Ca2AuGa7 (P4mm) by DFT (r2SCAN) => mean Bader atomic volume of calcium 14.5 Å³, mean Bader atomic volume of gold 27.8 Å³, mean Bader atomic volume of gallium 20.1 Å³
BaTl3 (Cmcm) by DFT (r2SCAN) => mean Bader atomic volume of barium 30.2 Å³, mean Bader atomic volume of thallium 33.9 Å³
Mg2Ag7Zn2 (Imm2) by DFT (r2SCAN) => mean Bader atomic volume of magnesium 6.1 Å³, mean Bader atomic volume of silver 21.2 Å³, mean Bader atomic volume of zinc 14.7 Å³
MgGa2As2 (P2/m) by DFT (r2SCAN) => mean Bader atomic volume of magnesium 6.9 Å³, mean Bader atomic volume of gallium 17.7 Å³, mean Bader atomic volume of arsenic 31.2 Å³
Sr3SiAs4 (Pnma) by r²SCAN+rVV10 => mean Bader atomic volume of strontium 20.3 Å³, mean Bader atomic volume of silicon 13.8 Å³, mean Bader atomic volume of arsenic 34.5 Å³
Sc2Zn3In3 (Pm) by DFT (r2SCAN) => mean Bader atomic volume of scandium 12.4 Å³, mean Bader atomic volume of zinc 18.9 Å³, mean Bader atomic volume of indium 24.6 Å³
Sc8MnAl2 (Immm) by DFT (r2SCAN) => mean Bader atomic volume of scandium 15.4 Å³, mean Bader atomic volume of manganese 38.3 Å³, mean Bader atomic volume of aluminum 38.8 Å³
ordered Mg0.75Hg0.25O (Pmn2_1) by DFT (r2SCAN) => mean Bader atomic volume of magnesium 5.1 Å³, mean Bader atomic volume of mercury 21.3 Å³, mean Bader atomic volume of oxygen 17.0 Å³
Y5Sn (Cmmm) by DFT (r2SCAN) => mean Bader atomic volume of yttrium 26.4 Å³, mean Bader atomic volume of tin 45.4 Å³
FeCoP (Pnma) by DFT (r2SCAN) => mean Bader atomic volume of iron 9.7 Å³, mean Bader atomic volume of cobalt 9.8 Å³, mean Bader atomic volume of phosphorus 12.8 Å³
Nb6VRu5 (Cmmm) by DFT (r2SCAN) => mean Bader atomic volume of niobium 13.9 Å³, mean Bader atomic volume of vanadium 11.9 Å³, mean Bader atomic volume of ruthenium 18.6 Å³
Nb3ICl7 (P3m1) by r²SCAN+rVV10 => mean Bader atomic volume of niobium 13.6 Å³, mean Bader atomic volume of iodine 35.2 Å³, mean Bader atomic volume of chlorine 27.3 Å³
TlLuGeSe3 (P21/m) by r²SCAN+rVV10 => mean Bader atomic volume of thallium 30.3 Å³, mean Bader atomic volume of lutetium 14.3 Å³, mean Bader atomic volume of germanium 18.7 Å³, mean Bader atomic volume of selenium 33.5 Å³
Ag3AlSn (P21/m) by DFT (r2SCAN) => mean Bader atomic volume of silver 19.3 Å³, mean Bader atomic volume of aluminum 13.1 Å³, mean Bader atomic volume of tin 22.0 Å³
BaAu2S2 (I4_1/amd) by r²SCAN+rVV10 => mean Bader atomic volume of barium 26.4 Å³, mean Bader atomic volume of gold 27.3 Å³, mean Bader atomic volume of sulfur 25.2 Å³
ordered Hf0.5Zr0.5AsTe (Imm2) by DFT (r2SCAN) => mean Bader atomic volume of hafnium 14.2 Å³, mean Bader atomic volume of zirconium 14.4 Å³, mean Bader atomic volume of arsenic 25.2 Å³, mean Bader atomic volume of tellurium 31.9 Å³
Y6C2PSe3 (C2/m) by DFT (r2SCAN) => mean Bader atomic volume of yttrium 14.9 Å³, mean Bader atomic volume of carbon 22.4 Å³, mean Bader atomic volume of phosphorus 28.9 Å³, mean Bader atomic volume of selenium 30.8 Å³
defect chalcopyrite CdGa2Se4 by r²SCAN+rVV10 => mean Bader atomic volume of cadmium 21.4 Å³, mean Bader atomic volume of gallium 14.6 Å³, mean Bader atomic volume of selenium 32.0 Å³
Bi2InS4Cl (C2/m) by r²SCAN+rVV10 => mean Bader atomic volume of bismuth 21.4 Å³, mean Bader atomic volume of indium 15.1 Å³, mean Bader atomic volume of sulfur 25.2 Å³, mean Bader atomic volume of chlorine 27.1 Å³
FeAl2O4 (P1) by r²SCAN+U => mean Bader atomic volume of iron 10.6 Å³, mean Bader atomic volume of aluminum 3.3 Å³, mean Bader atomic volume of oxygen 12.7 Å³
LaMnNi4 (Cmmm) by DFT (r2SCAN) => mean Bader atomic volume of lanthanum 19.8 Å³, mean Bader atomic volume of manganese 13.1 Å³, mean Bader atomic volume of nickel 13.9 Å³
Sr2Pt3Zn4Ga (P-4m2) by DFT (r2SCAN) => mean Bader atomic volume of strontium 18.1 Å³, mean Bader atomic volume of platinum 26.9 Å³, mean Bader atomic volume of zinc 15.1 Å³, mean Bader atomic volume of gallium 18.8 Å³
Cu4AgSb (F-43m) by DFT (r2SCAN) => mean Bader atomic volume of copper 12.2 Å³, mean Bader atomic volume of silver 16.6 Å³, mean Bader atomic volume of antimony 20.8 Å³
Y2Pt4Zn3 (Cmce) by DFT (r2SCAN) => mean Bader atomic volume of yttrium 14.5 Å³, mean Bader atomic volume of platinum 23.0 Å³, mean Bader atomic volume of zinc 12.3 Å³